strontium tin oxide (space group Imma), O self-interstitial, in the growth that favours it most by r2SCAN with HSE06 band edges (remark: further charges may be stable; The perfect crystal gains by a distortion that a defect or a carrier set off in another calculation, so it is probably unstable at 0 K, and these numbers are for the undistorted form) => defect formation energy at the valence band maximum (q = +1) 1.91 eV, defect formation energy at the valence band maximum (q = 0) 2.96 eV, defect formation energy at the valence band maximum (q = -1) 5.88 eV, defect formation energy at the valence band maximum (q = -2) 8.50 eV